First-principles data

* adsorbed cyclo[CH₂CH₂CH₂CHCH] on C54-phase TiSi₂(111) (Si termination): detailed balance with unit sticking on optB88-vdW//rev-vdW-DF2 (remark: the same calculation in rev-vdW-DF2 missed its lab check on binding energies) log10 of the desorption rate constant in s⁻¹ (200 °C) 10.5, log10 of the desorption rate constant in s⁻¹ (300 °C) 11.7, log10 of the desorption rate constant in s⁻¹ (400 °C) 12.6
* COS adsorbed on a free monolayer of MoS2, coverage 0.72 per nm², intact: ωB97M-V//r2SCAN+rVV10 (remark: not checked against measurements) adsorption energy (negative if bound) -0.26 eV
* Mo(110), with half a layer of O in threefold hollows (2×1), C atom (in C9H17HfN2; bonded to 3 H and N; one of 4 alike) of reacted HfCp(NMe2)3 (split into C9H17HfN2 (on Mo and O) and C2H6N (on Mo)), coverage 0.89 per nm²: r2SCAN+rVV10 (remark: other products may be lower) shortest bond length C-H 1.08 Å, longest bond length C-H 1.10 Å, bond length C-N 1.48 Å, height above the adsorbate-free surface's top heavy atom 2.1 Å
* O vacancy near the HfO₂/SiO₂/Si₀.₇₅Ge₀.₂₅(001) interface (Si₀.₇₅Ge₀.₂₅ strained to Si), 0.7 Å into the amorphous SiO2 from interface 1, the upper (001) face of Si0.75Ge0.25 against SiO2, total charge +1, reaction: among the atoms of Si-H-Si, a step that breaks Si-H and forms Si-Si and O-H: r2SCAN + harmonic transition-state theory (remark: one path at one site in one model; a more direct path may be much lower; only H's modes are counted; no tunnelling; not checked against measurements) kinetic isotope effect on the forward rate, hydrogen over deuterium (at 125 °C) 1.8, kinetic isotope effect on the forward rate, hydrogen over deuterium (at 400 °C) 1.6
* beta-Ga₂O₃, nitrogen–silicon defect pair (NO–SiGa), in its lowest form at each charge: HSE06 (remark: not checked against measurements) relaxation volume (charge 0) -3.3 Å³, slope of the formation energy with tensile biaxial strain in the (001) plane (charge 0) 35 meV/%, slope of the formation energy with tensile strain under uniaxial stress along [100] (charge 0) -23 meV/%
* AlRu in Pm3̄m, No. 221, suspended (111)-oriented film, 1.12 nm in thickness,, 13 atomic layers, both faces Al-terminated, with 6.5 Cl atoms/nm² adsorbed in an ordered layer on the top face: r2SCAN (remark: not checked against measurements) adsorption energy per Cl atom (against ½ Cl2, negative if bound, without zero-point energy) -2.62 eV
* clean (0001) surface of ruthenium, surface Ru atom (bonded to H and 9 Ru; level with the adsorbate-free surface's top heavy atom; one of 2 alike) beside the adsorbed product of the step NH3 → NH2* + H* (NH3 dissociates at a bond to H), coverage 0.99 per nm²: r2SCAN ΔSCF on r2SCAN+rVV10 geometries (remark: the product may have lower forms) core-level Ru 3d5/2 binding energy (from the Fermi level, calibrated to one measured line) 279.66 eV, core-level Ru 3d5/2 binding-energy shift (relative to the substrate's own line) -0.34 eV, initial-state part of the Ru 3d5/2 shift (relative to the substrate's own line) -0.26 eV, final-state (screening) part of the Ru 3d5/2 shift (relative to the substrate's own line) -0.08 eV
* aqueous cleavage of the Si-O bond of Si(OSi(OH)3)(OH)2-OSi(OH)3 (a cluster model of SiO2) by HF, 3 further explicit waters, etchant at 1 mol/L, associative path: r2SCAN-D4/SMD//B3LYP-D4 (remark: this method missed its lab check; the change with temperature is unreliable) log10 of the Eyring rate per bond in s⁻¹ (80 °C, 1 mol/L of etchant) 4.9
* near-interface dangling-bond defect on a Si atom bonded to three other Si atoms, in HfO₂/SiO₂ on (001) silicon, 0.7 Å into the Si from interface 4, the lower (001) face of Si against SiO2: r2SCAN (remark: one site in one model; a lower electronic state wasn't relaxed; the same calculation in HSE06 failed its lab check) effective correlation energy U (charge 0) 0.74 eV
* low quartz (SiO₂), zirconium–oxygen defect pair (Zr(Si)–Oᵢ), charge -2: r2SCAN (remark: such values missed their lab check; the frozen core may make Si's shifts 10 to 20% too large) initial-state Si 2p binding-energy shift from the perfect crystal (one atom 1.4 Å from the defect's centre) -2.14 eV, initial-state Si 2p binding-energy shift from the perfect crystal (one atom 3.3 Å from the defect's centre) -1.41 eV, initial-state Si 2p binding-energy shift from the perfect crystal (one atom 3.8 Å from the defect's centre) -1.90 eV
* 4H-SiC in P63mc, Ni on Si's site, 4H polytype, charge +1, spin 1/2, on the hexagonal site of Si, about Cs symmetry, nucleus: Si with 4 C at 1.87 to 1.89 Å, 3.13 Å from the atom with the most spin, mean of 2 alike: PBEsol on HSE06 geometries (remark: the isotropic part lacks core polarization) isotropic ²⁹Si hyperfine coupling a -13.1 MHz, axial ²⁹Si hyperfine coupling b (A∥ = a + 2b) -2.14 MHz
* dissociation of adsorbed CH₃C(CH₂)CH₃ into adsorbed CH₃C(CH₂)CH₂ and adsorbed H on the Ru/Si-terminated (110) surface of CsCl-type RuSi: r2SCAN+rVV10//rev-vdW-DF2 (remark: not checked against measurements) reaction energy (each species adsorbed separately) 0.13 eV
* the reaction CH3N(C)CH2CH2N(C)CH3* → CH3N(C)CH2CH2N(C)CH2* + H* on Al/Co-terminated CoAl(110): rev-vdW-DF2 (remark: this method missed its lab check) activation barrier from the adsorbed reactant 1.29 eV
* Ge-O bond cleavage in GeH₃-OH by HF in aqueous solution, 3 further explicit waters, etchant at 1 mol/L, associative path: DLPNO-CCSD(T)/CBS//B3LYP-D4 plus ωB97M-V/SMD solvation (remark: this method missed its lab check; in ωB97M-V/SMD it lies below a neighboring minimum, so is no barrier from that side) Gibbs energy of the first transition state relative to the separated reactants (Ge-F forms and 2 H transfers, 25 °C) 82.7 kJ/mol, Gibbs energy of the second transition state relative to the separated reactants (2 H transfers, 25 °C) 83.9 kJ/mol
* amorphous indium gallium zinc oxide with an atomic ratio of In:Ga:Zn = 2:1:1, O atom (bonded to 4 In; 3.94 Å from the defect) at an O vacancy (charge +2; the missing O was bonded to 3 In and 1 Zn; nearest metals In at 2.4 Å, Zn at 2.5 Å, In at 2.6 Å, In at 2.6 Å and In at 3.4 Å): r2SCAN (remark: not checked against measurements; a learned potential made the glass; without the cell's charged background, about 0.2 eV higher per unit of positive charge; with the core hole its sign may differ) initial-state O 1s binding-energy shift (relative to its element's mean in the defect-free film) -0.06 eV, initial-state O 1s binding-energy shift (relative to the same atom without the defect) 0.13 eV
* dissociative electron ionisation of an isolated SeI₄ molecule into SeI₃⁺, atomic iodine and 2 outgoing electrons: B2GP-PLYP-D3(BJ)//ωB97X-D3(BJ) (remark: not checked against measurements) thermochemical threshold energy at 0 K 8.23 eV
* the reaction OSiO* → SiO* + O* on Ni-terminated δ-Ni2Si(100) (axes b < a < c): optB88-vdW//rev-vdW-DF2 (remark: not checked against measurements) reaction energy (each species adsorbed separately) 0.43 eV
* Si, selenium on a lattice site (SeSi), charge +1, spin 1/2, about Td symmetry, nucleus: Si with 4 Si at 2.35 to 2.36 Å, 3.86 Å from the atom with the most spin, mean of 12 alike: HSE06 (remark: the isotropic part lacks core polarization) principal ²⁹Si hyperfine value (smallest in size) -3.18 MHz, principal ²⁹Si hyperfine value (middle in size) -3.38 MHz, principal ²⁹Si hyperfine value (largest in size) -4.67 MHz
* saddle point for the gas-phase Zn(C₂H₅)₂ + H → Zn(CH₃CH)(C₂H₅) + H₂ abstraction reaction, doublet path: ωB97X-D3(BJ) C-H distance (breaking bond) 1.32 Å, C-H Mayer bond order (breaking bond) 0.51, H-H distance (forming bond) 0.98 Å, H-H Mayer bond order (forming bond) 0.44
* ion-pair production in the gas phase (e + RuF(CO) → CO⁺ + RuF⁻ + e): B2GP-PLYP-D3(BJ)//ωB97X-D3(BJ) (remark: not checked against measurements) thermochemical threshold energy at 0 K 14.81 eV
* amorphous indium zinc oxide with an atomic In:Zn ratio of 2:1, O atom (bonded to 3 In; 3.50 Å from the defect) at interstitial H (charge -1; as a hydroxyl; nearest metals Zn at 2.6 Å, In at 2.7 Å, In at 2.8 Å, Zn at 2.9 Å and In at 3.1 Å): HSE06 on r2SCAN geometries (remark: such values missed their lab check; a learned potential made the glass; it may ionize in a larger cell; metals trap two of the electrons, and in HSE06 such forms are almost never as stable as charge +1) quadrupole coupling C_Q of ¹⁷O 3.58 MHz
* zinc blende GaN with Mg on 12.5% of the cation sites and Si on 12.5% of the cation sites, stress-free, one quasi-random Ga36Mg6Si6N48 cell: r2SCAN+rVV10 mean Bader charge of Ga 1.65 e, mean Bader charge of Si 3.14 e, mean Bader charge of Mg 1.69 e, mean Bader charge of N -1.84 e
* interstitial Cu in amorphous SiBCN containing 8% H, charge +1, Fermi level at mid-gap, mean over cells' lowest sites: DD-PBE0 on r2SCAN geometries (remark: not checked against measurements; the glass is a bond-switching model; the guest binds to a flaw of the glass in some cells; the glass settled further in some cells) solution energy (against a free Cu atom) -2.76 eV
* amorphous indium gallium zinc oxide with an atomic ratio of In:Ga:Zn = 1:4:1, O vacancy (charge +1; the missing O was bonded to 1 In and 2 Ga; nearest metals Ga at 1.7 Å, In at 2.2 Å, Ga at 2.7 Å, In at 3.4 Å and Ga at 3.4 Å): HSE06 (remark: not checked against measurements; a learned potential made the glass) energy relative to the mean of the two neighbouring charge states (positive if this form is never stable) 0.68 eV
* two-atom system of uncharged Ba and Bi in free space, lowest electronic state found, relative to the separate atoms: scalar-relativistic MP2 (remark: not checked against measurements; lacks spin-orbit coupling, which matters here) interaction energy (1.2 Å apart) 182.4 eV, interaction energy (1.3 Å apart) 126.4 eV, interaction energy (1.4 Å apart) 88.71 eV, interaction energy (1.5 Å apart) 62.57 eV, interaction energy (1.6 Å apart) 44.14 eV, interaction energy (1.8 Å apart) 21.76 eV
* corundum (Al₂O₃), silicon–hydrogen defect pair (Si(Al)–Hᵢ), charge -1, spin 1/2, about C3 symmetry, nucleus: Al with 6 O at 1.84 to 1.98 Å, 3.2 Å from the atom with the most spin, mean of 3 alike: PBEsol on HSE06 geometries (remark: the isotropic part lacks core polarization) isotropic ²⁷Al hyperfine coupling a 12.4 MHz, axial ²⁷Al hyperfine coupling b (A∥ = a + 2b) 0.87 MHz
* the reactant complex of the gas-phase abstraction Al(CH3)2Cl + Cl → Al(CH2)(CH3)Cl + HCl, doublet: ωB97X-D3(BJ) C-H distance (bond that the reaction breaks) 1.09 Å, C-H Mayer bond order (bond that the reaction breaks) 0.94, Cl-H distance (bond that the reaction forms) 3.26 Å, Cl-H Mayer bond order (bond that the reaction forms) 0.00
* the gas-phase reaction WMe6 + NH3 → WMe5(NH2) + CH4: ωB97M-V//PBE0-D3(BJ) (remark: not checked against measurements) reaction enthalpy at 298 K -90.9 kJ/mol, Gibbs energy of reaction at 298 K and 1 bar -92 kJ/mol, Gibbs energy of reaction at 500 K and 1 bar -92 kJ/mol, Gibbs energy of reaction at 700 K and 1 bar -92 kJ/mol
* gaseous HfMe(NMe2)2⁻, anion of: bis(dimethylamido)(methyl)hafnium: ωB97M-V//ωB97X-D3(BJ) ground-state spin multiplicity 1
* Sr₅Ti₄O₁₃ member of the Ruddlesden-Popper homologous series, (001) film at -1% biaxial strain, space group Ccce: r2SCAN+rVV10 (remark: not checked against measurements) mean bond length of Sr 2.696 Å, shortest bond of Sr 2.482 Å, effective coordination number of Sr 10.4, largest displacement of Sr from its ideal site 0.03 Å, mean bond length of Ti 1.944 Å, shortest bond of Ti 1.928 Å
* gaseous Mo(CO)5(PH3), name: pentacarbonyl(phosphine)molybdenum: r2SCAN-D4//ωB97X-D3(BJ) (remark: not checked against measurements; the ion is at best metastable) adiabatic electron affinity 0.81 eV, anion vertical detachment energy 0.83 eV
* amorphous Si₃N₄ bearing 4.3 fluorine atoms and 4.3 NH groups per square nanometer, reaction MoCl5 → MoCl4* + Cl* (opening one of the surface's Si-N bonds), 1.16 nm² cell: r2SCAN+rVV10 (remark: this method missed its lab check on barriers; its edge-sharing tetrahedra may be unusually reactive; one patch of a glass that a learned potential made; the slab has a lower form) activation barrier (from the adsorbed state) 0.53 eV, transition-state energy (relative to the separated reactants) -0.46 eV